Q: What does r2SCAN with HSE06's shift give for a-Ta2O5–La2O3–HfO2 (30.5 mol% Ta2O5, 25.8 mol% La2O3, 43.8 mol% HfO2) (remark: a learned potential made the glass)?
A: The theoretical optical band gap Eg from the Tauc plot is 4.98 eV and the index of refraction (n) for 633 nm light is 2.061.

Q: What does r2SCAN with HSE06's shift give for amorphous Si70B23Ca7 oxynitride with 19% N (remark: a learned potential made the glass)?
A: The theoretical optical band gap Eg from the Tauc plot is 5.91 eV and the index of refraction (n) for 633 nm light is 1.584.

Q: What does r2SCAN with HSE06's shift give for a-Al2O3–CaO–BaO (34.2 mol% Al2O3, 36.2 mol% CaO, 29.5 mol% BaO) (remark: a learned potential made the glass)?
A: The theoretical optical band gap Eg from the Tauc plot is 5.14 eV and the index of refraction (n) for 633 nm light is 1.741.

Q: What does r2SCAN with HSE06's shift give for a-TiO2-GeO2-SiO2 (molar ratio 73:18:9) (remark: a learned potential made the glass)?
A: The theoretical optical band gap Eg from the Tauc plot is 4.12 eV and the index of refraction (n) for 633 nm light is 2.180.

Q: What does r2SCAN with HSE06's shift give for a-SiO2-Al2O3 (molar ratio 93.6:6.4) (remark: a learned potential made the glass)?
A: The theoretical optical band gap Eg from the Tauc plot is 7.39 eV and the index of refraction (n) for 633 nm light is 1.479.

Q: What does r2SCAN with HSE06's shift give for a-Hf0.61Zr0.23Si0.16O1.02N0.65 (remark: a learned potential made the glass)?
A: The theoretical optical band gap Eg from the Tauc plot is 3.59 eV and the index of refraction (n) for 633 nm light is 2.332.

Task: estimate the r2SCAN with HSE06's shift result for a-Se58Si42 (remark: a learned potential made the glass; this method failed a lab check: Tauc gap, between like materials).
Answer: theoretical optical band gap Eg from the Tauc plot 2.44 eV

Task: estimate the r2SCAN with HSE06's shift result for amorphous Si81Zr19 oxynitride with 65% N (remark: a learned potential made the glass).
Answer: theoretical optical band gap Eg from the Tauc plot 3.62 eV and index of refraction (n) for 633 nm light 2.005

Task: estimate the r2SCAN with HSE06's shift result for amorphous Ge23In5Te72 (remark: a learned potential made the glass; this method failed a lab check: Tauc gap, between like materials).
Answer: theoretical optical band gap Eg from the Tauc plot 0.707 eV

Task: estimate the r2SCAN with HSE06's shift result for a-HfO2–MgO–Al2O3 (71 mol% HfO2, 19.7 mol% MgO, 9.3 mol% Al2O3) (remark: a learned potential made the glass).
Answer: theoretical optical band gap Eg from the Tauc plot 5.55 eV and index of refraction (n) for 633 nm light 1.982

Task: estimate the r2SCAN with HSE06's shift result for a-As30Te26Si24Se20 (remark: a learned potential made the glass; this method failed a lab check: Tauc gap, between like materials).
Answer: theoretical optical band gap Eg from the Tauc plot 1.23 eV

Q: What does r2SCAN with HSE06's shift give for a-Te56S20Sb15Ge9 (remark: a learned potential made the glass; this method failed a lab check: Tauc gap, between like materials)?
A: The theoretical optical band gap Eg from the Tauc plot is 0.851 eV.

Q: What does r2SCAN with HSE06's shift give for a-SiO2–B2O3–SrO (63.8 mol% SiO2, 22.7 mol% B2O3, 13.5 mol% SrO) (remark: a learned potential made the glass)?
A: The theoretical optical band gap Eg from the Tauc plot is 7.14 eV and the index of refraction (n) for 633 nm light is 1.507.

Q: What does r2SCAN with HSE06's shift give for a-S51Si49 (remark: a learned potential made the glass; this method failed a lab check: Tauc gap, between like materials)?
A: The theoretical optical band gap Eg from the Tauc plot is 2.37 eV.

Task: estimate the r2SCAN with HSE06's shift result for a-Al2O3-Lu2O3-SiO2 (molar ratio 79:11.4:9.5) (remark: a learned potential made the glass).
Answer: theoretical optical band gap Eg from the Tauc plot 5.68 eV and index of refraction (n) for 633 nm light 1.697

Task: estimate the r2SCAN with HSE06's shift result for a-SiO2–Al2O3–TeO2 (31.8 mol% SiO2, 2.6 mol% Al2O3, 65.6 mol% TeO2) (remark: a learned potential made the glass).
Answer: theoretical optical band gap Eg from the Tauc plot 3.65 eV and index of refraction (n) for 633 nm light 1.968

Task: estimate the r2SCAN with HSE06's shift result for a-TiO2–SiO2–Ta2O5 (54.8 mol% TiO2, 37.6 mol% SiO2, 7.5 mol% Ta2O5) (remark: a learned potential made the glass).
Answer: theoretical optical band gap Eg from the Tauc plot 4.47 eV and index of refraction (n) for 633 nm light 1.928

Task: estimate the r2SCAN with HSE06's shift result for a-Si0.75Al0.19Ca0.06O0.49N0.91 (remark: a learned potential made the glass).
Answer: theoretical optical band gap Eg from the Tauc plot 4.90 eV and index of refraction (n) for 633 nm light 1.899

Task: estimate the r2SCAN with HSE06's shift result for a-Si0.51Al0.38B0.11O0.86N0.6 (remark: a learned potential made the glass).
Answer: theoretical optical band gap Eg from the Tauc plot 5.13 eV and index of refraction (n) for 633 nm light 1.755

Task: estimate the r2SCAN with HSE06's shift result for amorphous Ge27In7Se36Te30 (remark: a learned potential made the glass; this method failed a lab check: Tauc gap, between like materials).
Answer: theoretical optical band gap Eg from the Tauc plot 0.825 eV

Q: What does r2SCAN with HSE06's shift give for a-TiO2–Al2O3 (83 mol% TiO2, 17 mol% Al2O3) (remark: a learned potential made the glass)?
A: The theoretical optical band gap Eg from the Tauc plot is 4.12 eV and the index of refraction (n) for 633 nm light is 2.204.

Q: What does r2SCAN with HSE06's shift give for amorphous Sb50S25Se25 (remark: a learned potential made the glass; this method failed a lab check: Tauc gap, between like materials)?
A: The theoretical optical band gap Eg from the Tauc plot is 0.982 eV.

Q: What does r2SCAN with HSE06's shift give for a-Si0.7Al0.3O1.46N0.26 (remark: a learned potential made the glass)?
A: The theoretical optical band gap Eg from the Tauc plot is 5.76 eV and the index of refraction (n) for 633 nm light is 1.610.

Task: estimate the r2SCAN with HSE06's shift result for a-Al2O3-SiO2 (molar ratio 88.7:11.3) (remark: a learned potential made the glass).
Answer: theoretical optical band gap Eg from the Tauc plot 5.62 eV and index of refraction (n) for 633 nm light 1.676

Task: estimate the r2SCAN with HSE06's shift result for a-Al2O3-La2O3 (molar ratio 56:44) (remark: a learned potential made the glass).
Answer: theoretical optical band gap Eg from the Tauc plot 5.71 eV and index of refraction (n) for 633 nm light 1.859

Q: What does r2SCAN with HSE06's shift give for amorphous Ta35Te65 oxide (remark: a learned potential made the glass)?
A: The theoretical optical band gap Eg from the Tauc plot is 3.58 eV and the index of refraction (n) for 633 nm light is 2.140.

Q: What does r2SCAN with HSE06's shift give for amorphous Ge10Te48Se42 (remark: a learned potential made the glass; this method failed a lab check: Tauc gap, between like materials)?
A: The theoretical optical band gap Eg from the Tauc plot is 0.918 eV.

Q: What does r2SCAN with HSE06's shift give for a-HfO2-SiO2-TiO2 (molar ratio 60:32:8) (remark: a learned potential made the glass)?
A: The theoretical optical band gap Eg from the Tauc plot is 4.45 eV and the index of refraction (n) for 633 nm light is 1.919.

Task: estimate the r2SCAN with HSE06's shift result for a-HfO2–Al2O3–Sc2O3 (54 mol% HfO2, 24.1 mol% Al2O3, 21.9 mol% Sc2O3) (remark: a learned potential made the glass).
Answer: theoretical optical band gap Eg from the Tauc plot 5.65 eV and index of refraction (n) for 633 nm light 1.960

Q: What does r2SCAN with HSE06's shift give for a-Al2O3–SiO2–ZnO (36.1 mol% Al2O3, 47.6 mol% SiO2, 16.3 mol% ZnO) (remark: a learned potential made the glass)?
A: The theoretical optical band gap Eg from the Tauc plot is 5.20 eV and the index of refraction (n) for 633 nm light is 1.626.

Task: estimate the r2SCAN with HSE06's shift result for a-Zr0.76Mg0.24O0.92N0.56 (remark: a learned potential made the glass).
Answer: theoretical optical band gap Eg from the Tauc plot 3.18 eV and index of refraction (n) for 633 nm light 2.410

Task: estimate the r2SCAN with HSE06's shift result for a-Ta2O5-HfO2 (molar ratio 66.7:33.3) (remark: a learned potential made the glass).
Answer: theoretical optical band gap Eg from the Tauc plot 4.75 eV and index of refraction (n) for 633 nm light 2.086